Simulation summary

formula, symmetry, system, method, result
Ti3RuO8, Immm, 99Ru Mössbauer spectrum, r²SCAN, Ru Mössbauer shift δ (w.r.t. Ru metal) -0.27 mm/s; e²qQ for Ru 1.35 mm/s; electric field gradient V_zz at Ru 17.4 ×10²¹ V/m²; Ru quadrupolar asymmetry parameter η_Q 0.31
pyrochlore Ho2Ru2O7, -, 99Ru Mössbauer spectroscopy, r²SCAN, Ru Mössbauer shift δ (w.r.t. Ru metal) -0.24 mm/s; e²qQ for Ru -1.19 mm/s; electric field gradient V_zz at Ru -15.3 ×10²¹ V/m²; Ru quadrupolar asymmetry parameter η_Q 0.04
Rb3KRu2O8, P-3m1, 99Ru Mössbauer spectrum, r²SCAN, Ru Mössbauer shift δ (w.r.t. Ru metal) 0.46 mm/s; e²qQ for Ru 0.06 mm/s; electric field gradient V_zz at Ru 0.80 ×10²¹ V/m²; Ru quadrupolar asymmetry parameter η_Q 0.01
FeNi4Ru, #2, 99Ru Mössbauer spectroscopy, r²SCAN, Ru Mössbauer shift δ (w.r.t. Ru metal) 0.06 mm/s; e²qQ for Ru -0.33 mm/s; electric field gradient V_zz at Ru -4.29 ×10²¹ V/m²; Ru quadrupolar asymmetry parameter η_Q 0.59
Ni3RuPt, P-1, 99Ru Mössbauer spectrum, r²SCAN, Ru Mössbauer shift δ (w.r.t. Ru metal) -0.10 mm/s; e²qQ for Ru 0.26 mm/s; electric field gradient V_zz at Ru 3.32 ×10²¹ V/m²; Ru quadrupolar asymmetry parameter η_Q 0.50
Ni3RuGa4, #123, 99Ru Mössbauer spectroscopy, r²SCAN, Ru Mössbauer shift δ (w.r.t. Ru metal) -0.59 mm/s; e²qQ for Ru 0.27 mm/s; electric field gradient V_zz at Ru 3.52 ×10²¹ V/m²; Ru quadrupolar asymmetry parameter η_Q 0.00
Sr3Cu2RuO9, #164, 99Ru Mössbauer spectroscopy, r²SCAN, Ru Mössbauer shift δ (w.r.t. Ru metal) 0.26 mm/s; e²qQ for Ru 0.06 mm/s; electric field gradient V_zz at Ru 0.77 ×10²¹ V/m²; Ru quadrupolar asymmetry parameter η_Q 0.00
RuRh2Pt2, Immm, 99Ru Mössbauer spectrum, r²SCAN, Ru Mössbauer shift δ (w.r.t. Ru metal) -0.11 mm/s; e²qQ for Ru -0.08 mm/s; electric field gradient V_zz at Ru -1.10 ×10²¹ V/m²; Ru quadrupolar asymmetry parameter η_Q 0.06
K2RuCl2F4, #12, 99Ru Mössbauer spectroscopy, r²SCAN, Ru Mössbauer shift δ (w.r.t. Ru metal) -0.30 mm/s; e²qQ for Ru 1.64 mm/s; electric field gradient V_zz at Ru 21.2 ×10²¹ V/m²; Ru quadrupolar asymmetry parameter η_Q 0.34
LiRuCl2F4, P-421m, 99Ru Mössbauer spectrum, r²SCAN+rVV10, Ru Mössbauer shift δ (w.r.t. Ru metal) -0.03 mm/s; e²qQ for Ru 0.04 mm/s
SnRuSe, #14, 99Ru Mössbauer spectroscopy, r²SCAN, Ru Mössbauer shift δ (w.r.t. Ru metal) -0.49 mm/s; e²qQ for Ru 0.31 mm/s; electric field gradient V_zz at Ru 4.06 ×10²¹ V/m²; Ru quadrupolar asymmetry parameter η_Q 0.49
La2RuPd3As4, #115, 99Ru Mössbauer spectroscopy, r²SCAN, Ru Mössbauer shift δ (w.r.t. Ru metal) -0.64 mm/s; e²qQ for Ru -0.51 mm/s; electric field gradient V_zz at Ru -6.52 ×10²¹ V/m²; Ru quadrupolar asymmetry parameter η_Q 0.00
RuInSn, #129, 99Ru Mössbauer spectroscopy, r²SCAN, Ru Mössbauer shift δ (w.r.t. Ru metal) -0.69 mm/s; e²qQ for Ru -0.02 mm/s; electric field gradient V_zz at Ru -0.27 ×10²¹ V/m²; Ru quadrupolar asymmetry parameter η_Q 0.00
MgRuCuGa, #216, 99Ru Mössbauer spectroscopy, r²SCAN, Ru Mössbauer shift δ (w.r.t. Ru metal) -0.50 mm/s; e²qQ for Ru 0.00 mm/s
Y4RuZn3, Pmmm, 99Ru Mössbauer spectrum, r²SCAN, Ru Mössbauer shift δ (w.r.t. Ru metal) -0.03 mm/s; e²qQ for Ru 0.32 mm/s; electric field gradient V_zz at Ru 4.16 ×10²¹ V/m²; Ru quadrupolar asymmetry parameter η_Q 0.06
Ni2RuPt, #123, 99Ru Mössbauer spectroscopy, r²SCAN, Ru Mössbauer shift δ (w.r.t. Ru metal) 0.01 mm/s; e²qQ for Ru -0.05 mm/s; electric field gradient V_zz at Ru -0.60 ×10²¹ V/m²; Ru quadrupolar asymmetry parameter η_Q 0.00
YRuGe2, #71, 99Ru Mössbauer spectroscopy, r²SCAN, Ru Mössbauer shift δ (w.r.t. Ru metal) -0.29 mm/s; e²qQ for Ru -0.65 mm/s; electric field gradient V_zz at Ru -8.33 ×10²¹ V/m²; Ru quadrupolar asymmetry parameter η_Q 0.10
CeRuSi3, #107, 99Ru Mössbauer spectroscopy, r²SCAN, Ru Mössbauer shift δ (w.r.t. Ru metal) -0.13 mm/s; e²qQ for Ru -0.30 mm/s; electric field gradient V_zz at Ru -3.93 ×10²¹ V/m²; Ru quadrupolar asymmetry parameter η_Q 0.08
La2Ru2In3, #2, 99Ru Mössbauer spectroscopy, r²SCAN, Ru Mössbauer shift δ (w.r.t. Ru metal) -0.54 mm/s; e²qQ for Ru 1.19 mm/s; electric field gradient V_zz at Ru 15.3 ×10²¹ V/m²; Ru quadrupolar asymmetry parameter η_Q 0.19
GeRuTe, #14, 99Ru Mössbauer spectroscopy, r²SCAN, Ru Mössbauer shift δ (w.r.t. Ru metal) -0.51 mm/s; e²qQ for Ru 0.97 mm/s; electric field gradient V_zz at Ru 12.6 ×10²¹ V/m²; Ru quadrupolar asymmetry parameter η_Q 0.93
Ti6RuAl, #12, 99Ru Mössbauer spectroscopy, r²SCAN, Ru Mössbauer shift δ (w.r.t. Ru metal) 0.13 mm/s; e²qQ for Ru 0.29 mm/s; electric field gradient V_zz at Ru 3.81 ×10²¹ V/m²; Ru quadrupolar asymmetry parameter η_Q 0.81
Ru2CrGe, Fm-3m, 99Ru Mössbauer spectrum, r²SCAN, Ru Mössbauer shift δ (w.r.t. Ru metal) -0.43 mm/s; e²qQ for Ru -0.01 mm/s; electric field gradient V_zz at Ru -0.183 ×10²¹ V/m²; Ru quadrupolar asymmetry parameter η_Q 0.25
Sr6CoRu2O12, #12, 99Ru Mössbauer spectroscopy, r²SCAN, Ru Mössbauer shift δ (w.r.t. Ru metal) 0.01 mm/s; e²qQ for Ru 0.12 mm/s; electric field gradient V_zz at Ru 1.51 ×10²¹ V/m²; Ru quadrupolar asymmetry parameter η_Q 0.17
HfTi2Ru, #123, 99Ru Mössbauer spectroscopy, r²SCAN, Ru Mössbauer shift δ (w.r.t. Ru metal) 0.04 mm/s; e²qQ for Ru 0.02 mm/s; electric field gradient V_zz at Ru 0.20 ×10²¹ V/m²; Ru quadrupolar asymmetry parameter η_Q 0.00